Computed values

formula  method  remark  result
ZnO2H2(001) with a PdTe2(0001) overlayer  r²SCAN+rVV10 with HSE06 band edges  this method failed a lab check: a barrier's change between two metals on one substrate  Schottky barrier height for electrons 2.02 eV; Schottky barrier height for holes 2.90 eV
BeS(111)A with a V3Sn(111) overlayer, coincidence cell 4  r²SCAN+rVV10 with HSE06 band edges  this method failed a lab check: a barrier's change between two metals on one substrate  Schottky barrier height for electrons 0.865 eV; Schottky barrier height for holes 3.21 eV
B4C(010) with a Ti2AlC(0001) overlayer  r²SCAN+rVV10 with HSE06 band edges  this method failed a lab check: a barrier's change between two metals on one substrate  Schottky barrier height for electrons 2.33 eV; Schottky barrier height for holes 1.45 eV
Fe3Ge contact on Ge(001)  r²SCAN with HSE06 band edges  -  Schottky barrier height for electrons 0.546 eV; Schottky barrier height for holes 0.107 eV
Zr5Si3 contact on InAs(001)  r²SCAN with HSE06 band edges  this method failed a lab check: a barrier's change between two contacts on one III–V crystal; this method failed a lab check: a barrier's change between two nitrides or other such compounds on Si or Ge  Schottky barrier height for electrons -0.244 eV; Schottky barrier height for holes 0.493 eV
hexagonal BN(0001) with a ZrTe2(0001) overlayer  r²SCAN+rVV10 with HSE06 band edges  this method failed a lab check: a barrier's change between two metals on one substrate  Schottky barrier height for electrons 3.62 eV; Schottky barrier height for holes 1.90 eV
LaOBr(001) with an Au(100) overlayer  r²SCAN+rVV10 with HSE06 band edges  this method failed a lab check: a barrier's change between two metals on one substrate  Schottky barrier height for electrons 1.76 eV; Schottky barrier height for holes 3.26 eV
monolayer PdSe2 on Sb(0001)  r²SCAN+rVV10 with HSE06 band edges  this method failed a lab check: a barrier's change between two contacts, against spectra  Schottky barrier height for electrons 0.787 eV; Schottky barrier height for holes 1.46 eV
rhombohedral GeTe(11-20) with a Pb(110) overlayer  r²SCAN+rVV10 with HSE06 band edges  this method failed a lab check: a barrier's change between two metals on one substrate  Schottky barrier height for electrons 0.471 eV
cubic BN(110) with a RuAl(110) overlayer  r²SCAN+rVV10 with HSE06 band edges  this method failed a lab check: a barrier's change between two metals on one substrate  Schottky barrier height for electrons 3.32 eV; Schottky barrier height for holes 2.48 eV
TiAl contact on CdS(0001)  r²SCAN with HSE06 band edges  this method failed a lab check: a barrier's change between two contacts on one III–V crystal; this method failed a lab check: a barrier's change between two nitrides or other such compounds on Si or Ge  Schottky barrier height for electrons -0.341 eV; Schottky barrier height for holes 2.50 eV
Fm-3m TiN(100) on Ibam SiSe2(010)  r²SCAN+rVV10 with HSE06 band edges  this method failed a lab check: a barrier's change between two metals on one substrate  Schottky barrier height for electrons 0.319 eV; Schottky barrier height for holes 2.34 eV
MgSiN2(010) with an Au(111) overlayer  r²SCAN+rVV10 with HSE06 band edges  this method failed a lab check: a barrier's change between two metals on one substrate  Schottky barrier height for electrons 3.29 eV; Schottky barrier height for holes 2.30 eV
MgO2H2(0001) with a Ti2AlC(0001) overlayer, coincidence cell 2  r²SCAN+rVV10 with HSE06 band edges  this method failed a lab check: a barrier's change between two metals on one substrate  Schottky barrier height for electrons 1.37 eV; Schottky barrier height for holes 5.17 eV
SrS(100) with a LaS(100) overlayer  r²SCAN+rVV10 with HSE06 band edges  this method failed a lab check: a barrier's change between two metals on one substrate  Schottky barrier height for electrons 0.340 eV; Schottky barrier height for holes 3.08 eV
LiOH(001) with a Hf(10-10) overlayer  r²SCAN+rVV10 with HSE06 band edges  this method failed a lab check: a barrier's change between two metals on one substrate  Schottky barrier height for electrons 0.874 eV; Schottky barrier height for holes 5.31 eV
P63/mmc Ti(10-11) on I-42d MgGeP2(100)  r²SCAN+rVV10 with HSE06 band edges  this method failed a lab check: a barrier's change between two metals on one substrate  Schottky barrier height for electrons 0.898 eV; Schottky barrier height for holes 1.19 eV
Li3P(0001) with a Cu(111) overlayer  r²SCAN+rVV10 with HSE06 band edges  this method failed a lab check: a barrier's change between two metals on one substrate  Schottky barrier height for electrons 0.105 eV; Schottky barrier height for holes 1.18 eV
hexagonal BN(0001) with a TaRu(110) overlayer  r²SCAN+rVV10 with HSE06 band edges  this method failed a lab check: a barrier's change between two metals on one substrate  Schottky barrier height for electrons 2.10 eV; Schottky barrier height for holes 3.42 eV
NaBr(100) with a Co2AlSi2(01-11) overlayer  r²SCAN+rVV10 with HSE06 band edges  this method failed a lab check: a barrier's change between two metals on one substrate  Schottky barrier height for electrons 2.54 eV; Schottky barrier height for holes 2.80 eV
KCl(100) with a Mo3Te4(10-11) overlayer  r²SCAN+rVV10 with HSE06 band edges  this method failed a lab check: a barrier's change between two metals on one substrate  Schottky barrier height for electrons 3.44 eV; Schottky barrier height for holes 3.15 eV
CaS(100) with a Co2FeAl(100) overlayer  r²SCAN+rVV10 with HSE06 band edges  this method failed a lab check: a barrier's change between two metals on one substrate  Schottky barrier height for electrons 0.629 eV; Schottky barrier height for holes 2.77 eV
InF3(0001) with an YCu5(0001) overlayer  r²SCAN+rVV10 with HSE06 band edges  this method failed a lab check: a barrier's change between two metals on one substrate  Schottky barrier height for electrons 0.168 eV; Schottky barrier height for holes 6.27 eV
Si(100) with a SmRh(100) overlayer  r²SCAN+rVV10 with HSE06 band edges  this method failed a lab check: a barrier's change between two metals on one substrate; 4f levels left out  Schottky barrier height for electrons 0.595 eV; Schottky barrier height for holes 0.521 eV